DFT results

We ran collision-limit rate theory on r²SCAN-D4//ωB97X-D3(BJ) on the gas-phase ligand-exchange reaction CuI + AlCl3 → CuCl + AlCl2I (remark: not checked against measurements; no saddle was found, and the real rate may be far lower; the pair may be trapped as a complex) and found that its log10 of an upper bound on the rate constant in cm³ molecule⁻¹ s⁻¹ (100 °C, high-pressure limit) is -16.8, its log10 of an upper bound on the rate constant in cm³ molecule⁻¹ s⁻¹ (200 °C, high-pressure limit) is -15.1, its log10 of an upper bound on the rate constant in cm³ molecule⁻¹ s⁻¹ (300 °C, high-pressure limit) is -14.0 and its log10 of an upper bound on the rate constant in cm³ molecule⁻¹ s⁻¹ (400 °C, high-pressure limit) is -13.3.
We ran r²SCAN+rVV10 on the reaction Ta(NtBu)(NMe2)3 → C10H26N4Ta* + H* (by C-H scission; Ta(NtBu)(NMe2)3 = (tert-butylimido)tris(dimethylamido)tantalum) at a full inhibitor layer of butanethiol (bound by BuSH → C4H9* + S* + ½ H2; 2.7 per nm²), less one molecule per cell, on bare W(110) slab (slab cell with a surface area of 1.48 nm²) (remark: an unconfirmed saddle; the inhibitors move aside, over an unknown barrier) and found that its Bader charge of the reacting W atom at the transition state is 0.27 e, its Bader charge of the reacting C atom at the transition state is 0.12 e and its Bader charge of the reacting H atom at the transition state is -0.07 e.
When thermal ALD of TaSi2 on Si-terminated TaSi2(10-12) from Ta((CH3)3CN)(N(CH3)2)3, then Si2Cl6, then H2 (doses: 10 Pa for 2 s then 100 Pa for 10 s then 100 Pa for 10 s, with 5 s purges) is calculated with a mean-field microkinetic model on rev-vdW-DF2 (worse than guessing on published processes) (remark: this model missed its lab check; growth from the precursor alone may be false; the model has no sink for the precursor's carbon, so any that stays limits growth; some by-products' volatility is assumed; saturation is unsure, as dense layers rebuild the surface; no growth of TaSi2, with solid TaC favoured; that may be false, as this functional puts deposition too far uphill), the net Si growth per cycle (100 °C) is 0.00 atoms/nm² and the net Ta growth per cycle (100 °C) is 0.00 atoms/nm².
We ran RPBE//rev-vdW-DF2 on ScCl adsorbed on Al/Sc-terminated Al3Sc(111) precovered with 13.8 Al per nm² (1.16 nm² cell) (remark: the same calculation in rev-vdW-DF2 missed its lab check on clean surfaces) and found that its formation energy (against Sc(s), HCl(g) and H2(g)) is -1.81 eV and its change in adsorption energy from the clean surface (positive if weaker) is 0.17 eV.
We ran PBEsol on r²SCAN geometries on shear displacement of 1/3[2-1-10] across the (0001) slip plane in ZnS (space group P6_3mc, no. 186) (shuffle-type slip plane) (remark: not checked against measurements) and found that its unstable stacking fault energy (relaxed only along the normal) is 931 mJ/m².
When the 180° DW on (11-20) in wurtzite-type Al0.958La0.042N (armchair inversion domain wall, one random 240-site supercell) is calculated with PBEsol on r²SCAN+rVV10 geometries (remark: not checked against measurements), the wall energy is 263 mJ/m² and the mean barrier for the wall to move one step, held flat is 261 mJ/m².
We ran B2GP-PLYP-D3(BJ)//ωB97X-D3(BJ) on the gas-phase dissociative ionization e⁻ + Co(OMe)2 → Co(OMe) + OCH3⁺ (rearranged) + 2 e⁻ (remark: not checked against measurements; a ground state's spin is unsure) and found that its thermochemical threshold energy at 0 K is 11.24 eV.
When an interstitial Ag atom (Ag_i) in AlTi2C (space group P6_3/mmc, no. 194) is calculated with RPBE on r²SCAN geometries (remark: not checked against measurements), the solution energy (against bulk Ag) is 1.27 eV.
We ran rev-vdW-DF2 on the reaction Ru(cymene)(chd)* + O* → Ru(cyclo[CH2CHCHCHCHCH])(cymene)* + OH* on Ru(10-11) (chd: 1,3-cyclohexadiene, cymene: p-cymene) and found that its C-H distance in the transition state (breaking bond) is 1.41 Å, its H-O distance in the transition state (forming bond) is 1.22 Å, its magnitude of the transition state's imaginary frequency (rigid slab) is 1342 cm-1, its net Bader charge on the adsorbate in the transition state is -0.92 e and its zero-point correction to the forward barrier is -0.20 eV.
We ran PBE0-D3(BJ)/SMD//B3LYP-D4 on Nb–O bond cleavage in NbO(OH)2-ONbO(OH)2 (a cluster model of Nb2O5) by HCl in aqueous solution (3 more waters included explicitly, 1 mol dm⁻³ etchant with its components already associated, metal first takes up the new ligand) (remark: this method missed its lab check; the metal has fewer neighbors than in many solids, so may react far more easily than its film; the metal may hold too few waters; ωB97M-V's barriers on metals are below measured ones; forms with a further bridge, which can be much lower, were left out) and found that its Gibbs energy barrier at 25 °C (largest rise from the reactants or any minimum reached first) is 43.5 kJ/mol and its log10 of the Eyring rate per bond in s⁻¹ (25 °C, 1 mol/L of preassociated etchant) is 5.2.
We ran rev-vdW-DF2 on SiF4 adsorbed on Si-terminated ZrSi2(021) (axes c < a < b) (remark: this method missed its lab check) and found that its adsorption energy (negative if bound) is -0.21 eV and its formation energy (against HF(g), SiH4(g) and H2(g)) is -5.36 eV.
We ran transition-state theory on r²SCAN+rVV10 on the reaction O-H* + HfCl4 → O-HfCl3* + HCl at a full inhibitor layer of aniline (bound by aniline + OH* → C6H6N* + H2O; 2.3 per nm²) on hydroxylated (-111) surface of monoclinic ZrO2, with 4.5 bridging OH groups per nm² (1.33 nm² periodic slab, gas held at 10 Pa) (remark: not checked against measurements; an unconfirmed saddle; with estimated vibrations) and found that its log10 of the reaction probability per collision (250 °C) is 0.0.
When the reaction CHCHCCHCHC* → CCHCHC* + C2H2* on Co(0001) is calculated with rev-vdW-DF2, the C-C distance in the transition state (breaking bond) is 2.35 Å, the magnitude of the transition state's imaginary frequency (rigid slab) is 91 cm-1, the net Bader charge on the adsorbate in the transition state is -1.65 e and the zero-point correction to the forward barrier is -0.05 eV.
We ran rev-vdW-DF2 on the reaction SiIOCH(CH2N(CH3)2)(CH3)* → SiOCH(CH2N(CH3)2)(CH3)* + I* on Ni/Si-terminated NiSi(111) and found that its Si-I distance in the transition state (breaking bond) is 2.80 Å, its magnitude of the transition state's imaginary frequency (rigid slab) is 26 cm-1, its net Bader charge on the adsorbate in the transition state is -0.23 e and its zero-point correction to the forward barrier is -0.01 eV.
When SiH4 adsorbate on the clean (111) surface of iridium (coverage 0.98 per nm², reacted: split into SiH (on Ir) and 3 × H (on Ir), 3 Si-H bonds opened) is calculated with vdW-DF2, the shortest bond from adsorbate Si to surface Ir is 2.33 Å.
We ran TASK on r²SCAN geometries on 3C-SiC (F-43m) with Sb on 6.25% of the C sites (3.0×10²¹ cm⁻³) (periodic array of neutral dopants, at the undoped r2SCAN lattice, no spin-orbit coupling) (remark: not checked against measurements) and found that its computed band gap of the undoped host is 1.990 eV.
We ran rev-vdW-DF2 on r²SCAN+rVV10 geometries on one NO molecule in amorphous organosilicate dielectric (SiCOH) averaging 0.67 methyl groups per silicon atom (simulated as Si27C18O45H54) (energetically preferred site in one glass model, centered 3.09 Å from the nearest atom of the unperturbed network, closest approach O–H at 2.63 Å) (remark: not checked against measurements; the glass is a bond-switching model; the search can miss sites where the gas takes an electron or reacts) and found that its solution energy (from the free gas, negative if bound) is -0.29 eV.
When a single gas-phase pair of neutral Y and Ba atoms (lowest electronic state found, relative to the separated-atom limit) is calculated with scalar-relativistic ωB97M-V (remark: not checked against measurements), the interaction energy (0.8 Å apart) is 633.0 eV, the interaction energy (0.9 Å apart) is 409.9 eV, the interaction energy (1 Å apart) is 276.2 eV, the interaction energy (1.1 Å apart) is 190.1 eV, the interaction energy (1.2 Å apart) is 132.2 eV and the interaction energy (1.3 Å apart) is 92.63 eV.
When Rh7Lu4Ge6 (space group Im-3m, no. 229) (r2SCAN-relaxed structure) is calculated with HSE06 + Boltzmann transport with a constant mean free path (remark: not checked against measurements), the transverse orbital magnetoresistance Δρ/ρ (averaged over three axes, with field times mean free path at 100 T nm) is 2.3 %, the transverse orbital magnetoresistance Δρ/ρ (averaged over three axes, with field times mean free path at 1000 T nm) is 51 %, the longitudinal orbital magnetoresistance Δρ/ρ (averaged over three axes, with field times mean free path at 100 T nm) is 1.2 % and the longitudinal orbital magnetoresistance Δρ/ρ (averaged over three axes, with field times mean free path at 1000 T nm) is 19 %.
When an As–Mg defect pair (AsSi–MgSi) in α-quartz SiO2 (space group P3_221, no. 154) (charge 0, spin 1/2, about C1 symmetry, nucleus: As with 4 O at 1.62 to 1.70 Å, part of the defect, 4.19 Å from the atom with the most spin) is calculated with HSE06 (remark: HSE06, which gave the structure, may spread the hole too far; the isotropic part lacks core polarization; in a test radical the isotropic part was over 25% off the all-electron value), the principal ⁷⁵As hyperfine value (smallest in size) is -2.03 MHz, the principal ⁷⁵As hyperfine value (middle in size) is -2.36 MHz and the principal ⁷⁵As hyperfine value (largest in size) is -2.41 MHz.
When the F_O defect in amorphous InGaZnO4 (charge -1, as a fluoride ion, with two electrons trapped near it, with F bonded to Ga at 1.99 Å, Zn at 2.01 Å, In at 2.35 Å) is calculated with r2SCAN (remark: a learned potential made the glass; in a larger cell the conduction band may take its electrons), the highest harmonic wavenumber of the defect's atoms, with the host held is 383 cm-1 and the Bader charge of that F is -0.80 e.
We ran scalar-relativistic r²SCAN on a single gas-phase pair of neutral Si and I atoms (lowest electronic state found, positive when I carries the partial positive charge) and found that its dipole moment (2 Å apart) is 1.64 D and its dipole moment (2.2 Å apart) is 0.78 D.
When the reaction O-[C5H13O2Si]* + HfCl4 → O-HfCl3* + [C5H13O2Si]Cl* at a full inhibitor layer of trimethoxy(propyl)silane (bound by Si(nPr)(OMe)3 + H* → SiC5H13O2* + CH4O; 2.0 per nm²), less one molecule per cell, on amorphous TiO2 surface bearing 4.1 OH groups per nm² (1.46 nm² periodic slab, gas held at 10 Pa) is calculated with transition-state theory on rev-vdW-DF2//r²SCAN+rVV10 (remark: not checked against measurements; one patch of a glass that a learned potential made; with estimated vibrations), the log10 of the rate constant of the reaction from the adsorbed state in s⁻¹ (250 °C) is 0.3.
When the gas-phase reaction Zr(N(CH3)2)4 + cyclo[NHSiH2NHSiH2] → Zr(NHSiH2NHSiH2N(CH3)2)(N(CH3)2)3 (second reactant: a molecular model of a silazane ring of two Si; surface modeled: silicon nitride) is calculated with ωB97M-V//ωB97X-D3(BJ) (remark: not checked against measurements; a structure keeps a stray imaginary mode), the transition-state enthalpy at 298 K (relative to the separated reactants, singlet path, step 2 of 2) is -76.3 kJ/mol.
We ran B2GP-PLYP-D3(BJ)//ωB97X-D3(BJ) on In(SH)2⁻ formation through loss of neutral SH in DEA to gaseous In(SH)3 (remark: not checked against measurements) and found that its thermochemical threshold energy at 0 K is 0.38 eV.
When an H atom (of a hydroxyl; nearest O at 0.973 and 2.35 Å; its O has Ga at 1.94 Å (which has 4 O), Zn at 2.19 Å (5 O), Zn at 2.31 Å (4 O)) at interstitial H (charge +1; as a hydroxyl; nearest metals Zn at 2.4 Å, Ga at 2.5 Å, In at 2.7 Å, Zn at 2.8 Å and Ga at 3.1 Å) in a-InGaZnO (In:Ga:Zn = 2:1:1) is calculated with LAK on r²SCAN geometries (remark: such values missed their lab check, which had only other elements; a learned potential made the glass), the quadrupole coupling C_Q of ²H is 0.276 MHz and the field-gradient asymmetry η is 0.03.
When P at an Ti site in a-TiN (mean across local environments, one per site) is calculated with r2SCAN (remark: not checked against measurements; a learned potential made the glass), the substitution energy (against bulk P and bulk Ti) is 3.84 eV.
We ran transition-state theory on ωB97M-V//r²SCAN+rVV10 on the ligand transfer F* + HI → I* + HF, which hands I to a top Zn atom (originally bonded to 4 F and 1 O) on fluorinated wurtzite ZnO (10-10) surface with an F coverage of 11.9 nm⁻² (A = 1.34 nm² per surface cell) (remark: r2SCAN+rVV10 missed its lab check on barriers; the surface is metastable, as it has a lower form) and found that its log10 of the rate of crossing the barrier in s⁻¹ (from the gas at 1 Torr, per free site, 150 °C) is 3.6, its log10 of the rate of crossing the barrier in s⁻¹ (from the gas at 1 Torr, per free site, 250 °C) is 3.3, its log10 of the rate of crossing the barrier in s⁻¹ (from the gas at 1 Torr, per free site, 350 °C) is 3.1, its log10 of the rate constant of crossing the barrier in s⁻¹ (from the adsorbed state, 150 °C) is 10.2, its log10 of the rate constant of crossing the barrier in s⁻¹ (from the adsorbed state, 250 °C) is 10.6 and its log10 of the rate constant of crossing the barrier in s⁻¹ (from the adsorbed state, 350 °C) is 10.8.
We ran PBEsol on r²SCAN geometries on Cu on Ru's site in amorphous Ru50Zr50 (mean over sites) (remark: not checked against measurements; a learned potential made the glass) and found that its substitution energy (against bulk Cu and bulk Ru) is 0.20 eV.
We ran HISS on H_i near the SiO2/4H-SiC interface, polar (0001) and (000-1) faces (4.1 Å into the amorphous SiO2 from interface 2, the C face, (000-1), of 4H-SiC against SiO2, bonded to 1 O at charge +1, bonded to 1 Si at charge -1, Fermi level at the VBM of 4H-SiC, against H2 molecules) (remark: one site in one model; not checked against measurements) and found that its formation energy (charge +1) is -1.04 eV, its formation energy (charge 0) is 2.32 eV and its formation energy (charge -1) is 4.93 eV.
We ran ωB97M-V/SMD//B3LYP-D4 on the Si–O bond-breaking step in the wet etching of SiO2 (modeled by the Si(OSiH3)2F-OSiH3 cluster) by aqueous HF with HCl (associative route in 1 M pre-associated etchant with 3 extra explicit solvent waters) (remark: this method missed its lab check) and found that its Gibbs energy of the reactant complex relative to the separated reactants (25 °C) is 24.6 kJ/mol, its Gibbs energy of the first transition state relative to the separated reactants (Si-F forms and H transfer, 25 °C) is 60.0 kJ/mol, its Gibbs energy of the first intermediate relative to the separated reactants (adduct, 25 °C) is 44.5 kJ/mol, its Gibbs energy of the second transition state relative to the separated reactants (H transfer, 25 °C) is 50.4 kJ/mol, its Gibbs energy of the second intermediate relative to the separated reactants (adduct, 25 °C) is 43.7 kJ/mol and its Gibbs energy of the product complex relative to the separated reactants (25 °C) is 27.0 kJ/mol.
We ran ωB97M-V//ωB97X-D3(BJ) on the gas-phase dissociative electron attachment e⁻ + n-C3F7I → CF2ICF2 + CF3⁻ (parent molecule: heptafluoro-1-iodopropane) (remark: not checked against measurements) and found that its thermochemical threshold energy at 0 K is 2.08 eV.